indium zinc oxide (amorphous, 5 In per 1 Zn), nearest metal to an H on metal at an O vacancy holding two H (charge +2)
functional: r2SCAN ΔSCF
remark: not checked against measurements; a learned potential made the glass; without the cell's charged background, about 0.2 eV higher per unit of positive charge; some sites include a lasting rearrangement of the glass
In 3d BE shift vs. the defect-free film's In mean (average of 4 In sites): 0.40 eV
In 3d CLS (min. of 4 In sites, site BE minus average In BE in the defect-free film): 0.13 eV
highest In 3d core-level shift among 4 In sites, relative to the mean In 3d binding energy of the defect-free film: 0.62 eV

amorphous indium gallium zinc oxide with an atomic ratio of In:Ga:Zn = 3:1:1, nearest metal to an H on metal at an O vacancy holding two H (charge 0)
functional: LAK ΔSCF on r2SCAN geometries
remark: not checked against measurements; a learned potential made the glass; some sites aren't minima in HSE06
In 3d BE shift vs. the defect-free film's In mean (average of 6 In sites): 0.11 eV
In 3d CLS (min. of 6 In sites, site BE minus average In BE in the defect-free film): -0.51 eV
highest In 3d core-level shift among 6 In sites, relative to the mean In 3d binding energy of the defect-free film: 0.53 eV
1σ scatter in ΔEB(In 3d) over 6 sites where the atom is In: 0.39 eV